Computed values

Formula  Symmetry  Case  measured  Functional  Remark  Result
Cd4HgSe2Te3  Imm2  -  -  r2SCAN+rVV10  -  E_f -0.5 eV per atom
GaBNAs  P-6m2  -  -  PET-OMAD-S+D3(BJ) (machine-learned potential)  -  second-order elastic constant C44 1.94 GPa; Poisson's ratio (Voigt–Reuss–Hill average) 0.311
Y3Se2SF3  R32  -  -  r2SCAN+D3(BJ)  -  calculated band gap 2.0 eV
Al2PAs  P3m1  P = 1 GPa  -  HSE06  -  calculated smallest direct gap 2.805 eV
Al2ScSn  P4/mmm  -  -  HSE06  -  calculated band gap 0.0 eV
BaSrAg4Ge2Si2  Amm2  under biaxial strain of +4.5% in the (001) plane, other dimensions fixed  -  PBEsol  -  calculated band gap 0.0 eV
KLi6BiO6  R-3m  -  -  HSE03  -  calculated band gap 2.9 eV
MoMnFeAl  P4mm  +1.2% biaxial strain in the (100) plane  -  HSE06  without LO-TO splitting  ω_max(Γ) 380 cm^-1
Fe3CoNi2Zn2N2  Fmmm  -  -  r2SCAN+rVV10  -  cell volume per atom 11 Å³ per atom
wurtzite GaP  P63mc  -  GaP (zincblende, F-43m): bulk modulus 87.4 GPa (EXAFS)  PET-OMAD-S (machine-learned potential)  -  compression modulus 77 GPa
B3P2Sb  P-4m2  -  -  LDA  -  E_f -0.1 eV per atom
Cr3WSb8  P422  under biaxial strain of -3.6% in the (110) plane, other dimensions fixed  -  PBEsol+DMFT  -  largest persistent d-electron local moment in the paramagnet 3.269 Bohr magnetons; largest instantaneous d-shell magnetic moment 3.559 Bohr magnetons
NaAgGa2O4  R-3m  (1+1) SL  -  HSE06  -  calculated band gap 1.5 eV
AgSbS  C2/m  at 3 GPa  -  SCAN+rVV10  -  cell volume per atom 22 Å³ per atom
TiSnSe4  C2/m  under biaxial strain of +2.4% in the (100) plane, other dimensions fixed  -  rVV10  -  minimum optical phonon frequency ω_min at the Γ point (imaginary modes negative) -71.05 cm^-1
ZrVSb  I4/mmm  -  -  r²SCAN  -  lattice parameter a 4.027 Å; c-axis length 14.43 Å; crystallographic density D_x 7.489 g/cm3; average nearest-neighbor distance 2.801 Å
Sn5SiP6  Cm  -  -  LDA  -  electronic DOS in a window of about ±0.4 eV centered on the Fermi energy 0.108 states/eV per atom
Cd2Zr2Zn  I4/mmm  -  -  r²SCAN  -  cell volume per atom 20 Å³ per atom
MgTa3B8  P6/mmm  -  -  HISS+SOC  -  cell volume per atom 9 Å³ per atom
NOClF4  I4cm  -  -  HSE06+D3  -  calculated smallest direct gap 3.650 eV
Sr2YLaIr  P4/mmm  -  -  AM05  -  electronic DOS in a window of about ±0.2 eV centered on the Fermi energy 1.019 states/eV per atom
Co2HfSi2  I4/mmm  -  -  PBEsol+DMFT  -  largest persistent d-electron local moment in the paramagnet 0.121 Bohr magnetons; largest instantaneous d-shell magnetic moment 1.347 Bohr magnetons; quasiparticle mass renormalisation 1.239
CaMg5P4  P-3m1  biaxial ε_∥ = +0.8%, (0001) plane  -  SevenNet-l3i5+D3(BJ) (machine-learned potential)  -  cell volume per atom 20 Å³ per atom
VSbO5  P4/nmm  -  -  rVV10  doubtful: it relaxed to a cell whose proportions differ from the given one's by over 8%  E_f -1.8 eV per atom
NaSrAlF6  P312  -  -  PBEsol  -  minimum optical phonon frequency ω_min at the Γ point (imaginary modes negative) 51.13 cm^-1; average ε_∞ 1.994; static refractive index n(0) averaged over directions 1.412; optical birefringence (extraordinary minus ordinary) 0.000
MgPbGeO4  Pmc21  on the lattice of CdPbGeO4  -  LDA  -  calculated band gap 0.0 eV
Zn2Sn2P3As  C2  -  -  PBEsol  -  electron band mass 0.05 m_0
Na2LiSb  F-43m  -  -  HSE06  -  calculated smallest direct gap 1.637 eV; harmonic mean of the directional hole effective masses 0.265 m_0; VRH shear modulus G 14.00 GPa; isotropic Young's modulus in the Voigt–Reuss–Hill (VRH) scheme 35.75 GPa; second-order elastic constant C11 37.20 GPa; second-order elastic constant C12 21.45 GPa
BeZn4S3Te2  R3m  biaxial ε_∥ = -2%, (10-10) plane  -  PBEsol  -  minimum optical phonon frequency ω_min at the Γ point (imaginary modes negative) 29.88 cm^-1
Pb4Hg2Se4TeS  Cm  -  -  r²SCAN  without LO-TO splitting  ω_max(Γ) 206 cm^-1
CrPd2Ni3P3  Amm2  -  -  SevenNet-l3i5 (machine-learned potential)  -  VRH shear modulus G 31.37 GPa; isotropic Young's modulus in the Voigt–Reuss–Hill (VRH) scheme 89.35 GPa; max. Γ phonon freq. (computed cell) 360.1 cm^-1; excess enthalpy over a mechanical mixture of P-62m PdNiP and P-62m CrNiP 4.380 meV per atom; Poisson's ratio (Voigt–Reuss–Hill average) 0.424; longitudinal sound speed in the polycrystalline material 5.415 km/s
Sr2Ge  Fm-3m  -  -  LDA  -  compression modulus 33 GPa